First-principles data

short-circuited Ti/wz-AlN/Ti heterostructure with all layers (0001)-oriented, 8 cation planes thick, hcp Ti strained to fit the film, single domain; TASK on r²SCAN+rVV10 geometries (remark: not checked against measurements; the electrode is strained by up to 5.9%; an interface reacted); out-of-plane electric field Ez inside the film (negative if antiparallel to P) 7.4 MV/cm
TaC/Al0.75Sc0.25N/TaC stack in short circuit ((0001)-oriented wurtzite film, Ta-terminated (111) electrodes), 8 cation planes in the film, cation-ordered with zigzag chains of the minority species, lattice mismatch taken up by straining the rock-salt TaC, sharp-interface monodomain model; r²SCAN+rVV10 (remark: not checked against measurements); out-of-plane electric field Ez inside the film (negative if antiparallel to P) -5.3 MV/cm
shorted MIM capacitor with a wurtzite AlN(0001) dielectric and Ta(111) electrodes, tFE = 8 cation layers, Ta (bcc) strained to the FE, abrupt interfaces, single domain; TASK on r²SCAN+rVV10 geometries (remark: not checked against measurements; an electrode reconstructed); out-of-plane electric field Ez inside the film (negative if antiparallel to P) 0.9 MV/cm
a shorted capacitor of polar (Pca21) Hf0.5Zr0.5O2 (001) between Mo(110) electrodes, 8 cation planes thick, ordered alloy, bcc Mo strained to fit the film, abrupt single-domain model, polarization counted from cubic fluorite, with 1/2 N added for each outermost cation at its top interface, polarized away from the top interface; LDA on r²SCAN+rVV10 geometries (remark: not checked against measurements); out-of-plane electric field Ez inside the film (negative if antiparallel to P) 0.0 MV/cm
a shorted capacitor of tetragonal (P4mm) PbZr0.5Ti0.5O3 (001) between IrO2-ended SrIrO3(001) electrodes, 17 cation planes thick, ending in PbO, ordered alloy, cubic perovskite SrIrO3 strained to fit the film, abrupt single-domain model; LDA on r²SCAN+rVV10 geometries (remark: not checked against measurements; sensitive to spin); out-of-plane electric field Ez inside the film (negative if antiparallel to P) -3.3 MV/cm
slab of Pca2_1 ZrO2(001) in contact on both sides with the Si face of short-circuited NiSi2(001) electrodes, 8 cation layers thick, fluorite-type NiSi2 strained to match the film, abrupt interfaces, single domain, polarization relative to cubic fluorite; PBEsol on r²SCAN+rVV10 geometries (remark: not checked against measurements; the electrode is strained by up to 5.8%; an electrode reconstructed); out-of-plane electric field Ez inside the film (negative if antiparallel to P) -0.4 MV/cm
a shorted capacitor of wurtzite AlN (0001) between Ag(111) electrodes, 8 cation planes thick, fcc Ag strained to fit the film, abrupt single-domain model; LDA on r²SCAN+rVV10 geometries (remark: not checked against measurements; the electrode is strained by up to 5.3%; an electrode reconstructed); out-of-plane electric field Ez inside the film (negative if antiparallel to P) -6.8 MV/cm
a shorted capacitor of polar (Pca21) Hf0.5Zr0.5O2 (001) between W(110) electrodes, 8 cation planes thick, ordered alloy, bcc W strained to fit the film, abrupt single-domain model, polarization counted from cubic fluorite, with 1/6 O added for each outermost cation at its top interface, polarized toward the top interface; RPBE on r²SCAN+rVV10 geometries (remark: not checked against measurements); out-of-plane electric field Ez inside the film (negative if antiparallel to P) 1.4 MV/cm
TiN/AlN/TiN stack in short circuit ((0001)-oriented wurtzite film, N-terminated (111) electrodes), tFE = 8 cation layers, TiN (rock salt) strained to the FE, abrupt interfaces, single domain; self-consistent HSE06 on r²SCAN+rVV10 geometries (remark: not checked against measurements; an electrode reconstructed; sensitive to the k-mesh; a hybrid is unreliable in the metal); out-of-plane electric field Ez inside the film (negative if antiparallel to P) 2.8 MV/cm
a shorted capacitor of wurtzite AlN (0001) between Nb(110) electrodes, 8 cation planes thick, bcc Nb strained to fit the film, abrupt single-domain model; TASK on r²SCAN+rVV10 geometries (remark: not checked against measurements); out-of-plane electric field Ez inside the film (negative if antiparallel to P) 3.6 MV/cm
short-circuited Pt(001)/PbTiO3(001)/Pt(001) capacitor with a tetragonal P4mm film, 17 cation planes thick, ending in PbO, fcc Pt strained to fit the film, abrupt single-domain model, with La in place of all the outermost cations at its top interface, polarized away from the top interface; RPBE on r²SCAN+rVV10 geometries (remark: not checked against measurements; a band edge is near the Fermi level in r2SCAN+rVV10, so carriers may spill into the film); out-of-plane electric field Ez inside the film (negative if antiparallel to P) -2.4 MV/cm
ferroelectric Pca2_1 HfO2(001) film sandwiched between N-terminated NbN(111) electrodes under short-circuit conditions, monodomain film of 8 cation layers, rocksalt NbN electrodes strained to the film lattice, sharp interfaces, P relative to cubic fluorite; PBEsol on r²SCAN+rVV10 geometries (remark: not checked against measurements; an electrode reconstructed); out-of-plane electric field Ez inside the film (negative if antiparallel to P) 5.3 MV/cm